According to DFT-PBE, cubic Li₂AuGa [F4̄3m] (at 5 GPa) has a D(E) averaged from about 0.2 eV below to about 0.2 eV above EF of 0.288 states/eV per atom and an average band velocity magnitude at EF of 10.62 10⁵ m/s. According to HSE06@PBE, trigonal ordered WS₀.₇₅Se₁.₂₅ [P3m1] (+3% biaxial strain in the (0001) plane, other dimensions held) has a theoretical Eg of 0.94 eV. At the vdW-DF2 level, tetragonal lithium indium oxide [P4/mmm] (at 15 GPa) shows a D(E) averaged from about 0.2 eV below to about 0.2 eV above EF of 0.110 states/eV per atom. At the DFT (LDA) level, trigonal ordered Cd₀.₅Mg₀.₅Te [P3m1] shows a volume of 33.1 Å³ per atom. At the DFT-PBEsol level, Nd2Li3Ag [R-3m] shows a volume of 22.1 Å³ per atom. At the DFT-PBEsol level, an atomically thin sheet of ordered PdTe₀.₅Se₀.₅S (-1% biaxial strain in its plane) (remark: doubtful) shows a conduction band minimum below the vacuum level of 3.98 eV. According to DFT-r2SCAN, orthorhombic Fe₃Cu₄In [Pmmm] (remark: doubtful: it includes the strain energy of another functional's geometry) has a formation energy per atom of 0.16 eV atom⁻¹. According to PBE+D3(BJ), hexagonal SbB₅N₆ [P6̄m2] has a volume of 11.0 Å³ per atom. According to DFT-PBEsol, cubic LAO [Pm3̄m] has an effective mass of electrons of 0.52 m_e. At the GFN1-xTB (tight binding) level, tetragonal ZrSi₅N₈ [I4̄] (+1.5% biaxial strain in the (001) plane) shows a volume of 11.1 Å³ per atom. At the SevenNet-0 (machine-learned potential) level, rhombohedral ordered Cd₀.₂₅Zn₀.₇₅S₀.₇₅Se₀.₂₅ [R3m] shows a single-crystal elastic constant C44 of 20.58 GPa, a Voigt-Reuss-Hill Poisson ratio ν_VRH of 0.334, a longitudinal wave speed cL in a polycrystal of 4.575 km s⁻¹, a polycrystalline transverse sound velocity of 2.283 km s⁻¹ and a θD^el of 270.3 K. At the DFT (LDA) level, hexagonal InAlO₃ [P6₃/mmc] (+2% biaxial strain in the (10-10) plane) shows a theoretical Eg^dir of 2.637 eV. At the DFT (LDA) level, hexagonal indium monoselenide [P6₃mc] (remark: doubtful: it includes the strain energy of another functional's geometry) shows a formation energy per atom of -0.26 eV atom⁻¹. When InSe (phase not stated) is measured, the formation enthalpy is -28.2 kcal/mol, or -0.611 eV/atom (298 K, combustion calorimetry). According to DFT-r2SCAN, monoclinic ordered Ba₀.₂₅Sr₀.₇₅NiF₄ [Cm] has a magnetic moment per atom of 0.00 μB/atom. At the DFT-PBEsol level, monoclinic Sn₄PbGe₃ [Pm] shows a mean Pb-site bond distance (CN = 4) of 2.829 Å. At the PET-MAD-S 1.6 (machine-learned potential) level, orthorhombic TiTa [Cmmm] (remark: doubtful: it relaxed to a cell whose proportions differ from the given one's by over 8%; without LO-TO splitting) shows a highest optical phonon frequency at Γ of 213 cm-1. At the DFT (LDA) level, Cu3Al4 [C2/m] (on the lattice of Ni3Al4) shows a D(E) averaged from about 0.2 eV below to about 0.2 eV above EF of 0.330 states/eV per atom. According to DFT-r2SCAN, orthorhombic InGa₂P₃ [Imm2] has a theoretical Eg^dir of 1.943 eV. At the rev-vdW-DF2 level, Sn4AsF4Cl [Cm] (at 3 GPa) shows a longest center-to-vertex distance in the As coordination polyhedron of 2.761 Å and a volumetric change of -10.33 %. According to PET-OMAD-S (machine-learned potential), vacancy-ordered double perovskite rubidium hexabromostannate has a volume of 33.3 Å³ per atom. According to DFT-PBEsol, Fe2MnNiB4 [Pm] has a D(E) averaged from about 0.2 eV below to about 0.2 eV above EF of 0.457 states/eV per atom, a spin polarisation near the Fermi level of -45.94 % and a maximum local spin moment of 1.479 μ_B. According to HSE06@PBE, rhombohedral barium tetrafluorostannate [R3̄m] (on the lattice of SrSnF4) has a theoretical Eg of 4.48 eV. At the DFT-r2SCAN level, HfZr2N3 [C2/m] (-2% uniaxial strain along [001]) shows a volume of 11.8 Å³ per atom. According to DFT-HSE06, rhombohedral ordered LiTa₀.₅Nb₀.₅O₃ [R3] (+2.4% biaxial strain in the (0001) plane, other dimensions held) has a theoretical Eg of 4.94 eV.